Calculated properties

r²SCAN gives HfTi2As [Cmcm] a plasma frequency of 2.62 eV, a rms Fermi velocity of 2.81 ×10⁵ m/s, a resistivity times mean free path of 21.5 ×10⁻¹⁶ Ω m², a lowest plasma frequency of 1.64 eV, a highest plasma frequency of 3.86 eV and a resistivity times mean free path along best axis of 10.1 ×10⁻¹⁶ Ω m².